We ran r²SCAN+rVV10 on the (101) surface of HgCd3Ge2S8 (P-4) and found that its semilocal ionisation energy is 6.67 eV and its semilocal electron affinity is 4.47 eV.

When Nb₉Cs₃Sb₇ (P-6m2, no. 187) is calculated with r²SCAN+rVV10, the density is 6.55 g/cm³, the cohesive energy is 4.72 eV/atom and the states at Fermi level is 0.642 per eV per atom.

We ran r²SCAN+U, scaled to measurement on ZnInO₅P (C2/c, no. 15) and found that its energy of Mn²⁺'s emission from r2SCAN+U is 1.69 eV.

We ran r2SCAN meta-GGA on In₂Sc₃CsSe₆ (P-1, no. 2) and found that its calculated least direct gap is 2.01 eV.

We ran HSE06 hybrid DFT on MgZnBe2Te4 (P21) and found that its complexity factor of the holes in HSE06 is 0.9, its hole mass in HSE06, in the lightest direction is 0.38 mₑ, its hole mass in HSE06, in the heaviest direction is 0.96 mₑ, its least vertical distance from the holes' band to the next, near its edge, in HSE06 is 0.05 eV, its assured complexity factor of the holes in HSE06 is 0.9 and its assured density-of-states mass of the holes in HSE06 is 0.50 mₑ.

When Li7Ba6Cu3MgGe4Si2S24 (P1) is calculated with HSE06 hybrid DFT, the calculated band gap is 2.95 eV.

We ran r2SCAN meta-GGA on SnInAgSe₂S₂ (Imma, no. 74) and found that its formation energy is -0.53 eV/atom.

When Ir₂Mn (Cmcm, no. 63) is calculated with r2SCAN meta-GGA, the bulk modulus is 242 GPa.

When FeAs₂O₄ (P4₂/mbc, no. 135) is calculated with r²SCAN+U+rVV10, the formation energy is -1.41 eV/atom.

When Cu(NO₃)₂ (copper dinitrate) (Pbca, no. 61) is calculated with r²SCAN+U (remark: the magnetic order is undecided), the magnetic moment is 0.00 μB/atom.

We ran r2SCAN meta-GGA on RuCoCaSi₂ (Cmme, no. 67) and found that its magnetic moment is 0.00 μB/atom.

We ran r²SCAN with independent particles and HSE06's gap, at long wavelengths on Y4HfNb2O12 (C2/m) (gap: HSE06, wavelength: 589, thickness: 500) and found that its long-wave refractive index by independent particles is 2.12 and its long-wave birefringence by independent particles is 0.217.

When Mo₈PbBa₂₃O₄₈ (P-1, no. 2) is calculated with r²SCANh, the volume is 16.7 Å³/atom.

We ran HSE06 hybrid DFT on AgCsBr₂ (Cmcm, no. 63) and found that its calculated least direct gap is 3.79 eV and its calculated band gap with spin-orbit coupling is 3.29 eV.

When GaIn₃GeTe₄ (Pa-3, no. 205) is calculated with r²SCAN+rVV10, the density is 5.83 g/cm³, the energy above competing phases is 78 meV/atom and the cohesive energy is 3.09 eV/atom.

We ran r²SCAN+rVV10 on YKSe₂ (R-3m, no. 166) and found that its bulk modulus is 42 GPa.

When La2HfZrTa2O12 (Pc) is calculated with r2SCAN meta-GGA, the formation energy is -3.60 eV/atom.

When InMo₂B₂ (I-4m2, no. 119) is calculated with r2SCAN meta-GGA, the volume is 13.2 Å³/atom.

When the point defect Va(Ga) (q = 0) in BaGaBO₃F₂ (P6₃/m, no. 176) (Ga-rich limit) is calculated with r2SCAN meta-GGA, the formation energy is 9.76 eV.

When Ba₃SiTe₅ (Pna2₁, no. 33) is calculated with HSE06 hybrid DFT, the calculated least direct gap is 2.03 eV.

We ran HSE06+D3 on Nb2Mo3S8Cl2 (R3m) and found that its calculated least direct gap is 1.41 eV and its density is 5.17 g/cm³.

We ran HSE06 hybrid DFT on LiMg2InTe4 (Pmn21) and found that its calculated least direct gap is 2.72 eV.

We ran r2SCAN meta-GGA on CePbBa₂O₆ (P2₁/c, no. 14) and found that its volume is 16.4 Å³/atom.

We ran r2SCAN meta-GGA on Rb2Cr2O7 (C2/c) and found that its magnetic moment is 0.00 μB/atom.

When ZrLa₂O₅ (Pnma, no. 62) is calculated with HSE06 hybrid DFT, the volume is 15.6 Å³/atom.

We ran the study of a defect (r²SCAN, against HSE06's band edges) on interstitial Cu in Hf3TiO8 (P-1) and found that its defect's formation energy in mid-gap, under the growth that favours it is 1.73 eV and its mid-gap cost of interstitial Cu from its element is 1.73 eV.

When Zr₂SbSe₆ (P-31m, no. 162) is calculated with r²SCAN+rVV10, the volume is 26.3 Å³/atom.

We ran r²SCANh on PdAg₂₄S₇Br₈ (P-1, no. 2) and found that its calculated band gap is 1.46 eV.

When W₅B₆ (P6₃/mmc, no. 194) is calculated with r2SCAN meta-GGA, the volume is 10.9 Å³/atom.

When Nb₁₀Ta₂Cu₁₃O₃₆ (C2/m, no. 12) is calculated with r2SCAN meta-GGA (remark: the magnetic order is undecided), the magnetic moment is 0.02 μB/atom.

We ran r²SCAN+rVV10 on Mg4SbTe2Br (I-42m) and found that its volume is 32.8 Å³/atom.

We ran r²SCAN+rVV10 on Sr₅O₄(001) (C2/m, no. 12) and found that its adsorption energy of O by the try's functional is -3.98 eV.